Calculated properties

Calculations on MoZnAl2 (space group No. 139) with r²SCAN yield an absorption cross section per unit volume of a small sphere in water from 400 to 700 nm of 5.4 μm²/μm³ and an absorption cross section per unit volume of a small sphere in water from 700 to 1350 nm of 2.0 μm²/μm³.
Calculations on Mg6Pd2In (space group No. 71) with r²SCAN yield an absorption cross section per unit volume of a small sphere in water from 400 to 700 nm of 15 μm²/μm³ and an absorption cross section per unit volume of a small sphere in water from 700 to 1350 nm of 2.5 μm²/μm³.